- methylated amorphous SiO2 (a model of SiOCH), with 2.8 Si-CH3 and 1.4 OH per nm², carrying the product of O-H* + CoCp(CO)2 → O-Co(CO)2* + CpH, reaction Co(CO)2* + H2 → CoH(CO)2* + H* (with that H on an atom that held the fragment), lateral cell area: 1.45 nm²: r2SCAN+rVV10 (remark: one patch of a glass that a learned potential made; the slab may have a lower form) d_TS(H–O) of the bond formed in the reaction 1.26 Å, d_TS(Co–H) of the bond formed in the reaction 1.60 Å, H-H distance at the transition state, for a bond that the reaction breaks 1.03 Å, lower limit of the transition-state imaginary frequency 1016 cm^-1